| Compound | System | Functional | Remark | Result |
|---|---|---|---|---|
| monolayer SnS2 on a polar monolayer of α-In2Se3-type Ga2Se3 | 1×1 on 1×1 cells, the polar layer strained to fit, the polar layer's dipole away from SnS2, which lies on its sixfold side | optB86b-vdW | not checked against measurements | conduction band discontinuity, Ec(SnS2) − Ec(polar layer) -0.413 eV; conduction band edge Ec of SnS2 with respect to the vacuum level beneath the polar layer -4.113 eV |
| (Y,Ga):Hf0.5Zr0.5O2, tetragonal P42/nmc, 6.25% Y plus 6.25% Ga cation-site substitution with compensating vacancies on 3.12% of O sites | stress-free, Hf14Zr14Y2Ga2O62 SQS supercell, one configuration | r2SCAN+rVV10 | the tetragonal cell is distorted, and is tetragonal only on average | effective coordination of Ga atoms 4.0; mean bond length around Ga 1.891 Å; effective coordination of O atoms 3.2; mean bond length around O 2.128 Å |